ordered TaAl0.5Ga0.5B (Pm, no. 6) by SG4 -> volume 12.4 Å³ per atom
Ag3TiF7 (R3m, no. 160), uniaxial strain ∥ [11-20]: -2% by PBEsol -> volume 13.0 Å³ per atom
In3Al3Sb2As4 (P3m1, no. 156), (11-20) in-plane biaxial strain of -1% by PBEsol -> energy relative to the unstrained cell 1.951 meV/atom, mean in-plane stress, positive in tension -1.142 GPa
Sc3Ir3Co3Al2In (Imm2, no. 44) by PET-OMat-S (machine-learned potential) -> volume 15.0 Å³ per atom